{"formula": "Hf-Ni-Be compound HfNiBe4", "sg": "No. 187", "xc": "DFT-r2SCAN", "mean atomic volume [Å³/atom]": 10.7}
{"formula": "Ho2AlS (holmium aluminum sulfide)", "sg": "No. 166", "xc": "r2SCAN+rVV10", "mean atomic volume [Å³/atom]": 22.9}